single ruthenium adatom on copper (110) subjected to 3% in-plane biaxial compression
functional: transition-state theory on RPBE with r2SCAN+rVV10's prefactor
remark: not checked against measurements; the adatom is metastable, as it's lower once it enters or rearranges the surface; the prefactor is assumed, and may be tenfold off; only a scale, as the barrier is under 3 kT
exchange frequency per pathway with a surface atom at 400 °C: 1.5e+11 s⁻¹